Ba2NiGe2O7 [P21212] | PBE+U | lattice constant a 8.398 Å | lattice constant b 8.576 Å | lattice constant c 5.576 Å
bismuth indium selenide BiInSe₃, two-dimensional structure | GGA-PBEsol | electron affinity 5.02 eV
YbTiWO6 [P4mm] | r²SCAN (remark: doubtful: it includes the strain energy of another functional's geometry) | energy of formation -2.95 eV per atom
FePS3, sheet | GGA-PBE | calculated band gap 0.00 eV
Au-Ag compound AuAg₇ [Pmm2] | EAM (force field) | shear modulus (Hill average) 31.44 GPa | Young's modulus (Hill average) 85.87 GPa
stannic oxide [P4₂/nmc], lattice fixed to that of ZrO₂ | PET-OMAD-S (machine-learned potential) | lowest optical phonon at the zone centre (negative if imaginary) -78.92 cm⁻¹
lead(II) selenide, two-dimensional structure, +4.8% in-plane biaxial strain | GGA-PBEsol | calculated band gap 1.38 eV
cubic perovskite potassium nickel trifluoride, -1.5% (001) biaxial strain | GGA-PBE | volume 13.1 Å³ per atom
Heusler MgNi₂In, +1.5% biaxial strain parallel to (001), zero out-of-plane strain | GGA-PBE | mean distance to the nearest neighbour 2.706 Å | shortest distance from In to its first shell of neighbours 2.706 Å | longest distance from In to its first shell of neighbours 2.706 Å
hafnium zirconium nitride Hf₄ZrN₅ [I4/m], -1.6% (001) biaxial strain | r²SCAN | lattice constant a 7.042 Å | lattice constant c 4.558 Å | density 12.86 g/cm³ | mean distance to the nearest neighbour 2.209 Å | shortest distance from N to its first shell of neighbours 2.199 Å | longest distance from N to its first shell of neighbours 2.279 Å
HZO [P4̄m2], +2.4% (100) biaxial strain | GLLB-SC | calculated smallest direct gap 7.384 eV
stannous oxide [Pmn2₁], +1% (010) biaxial strain | HSE06@PBE | calculated band gap 2.00 eV [lab value: unstrained SnO (P4/nmm): band gap 0.7 eV (indirect, approximate)]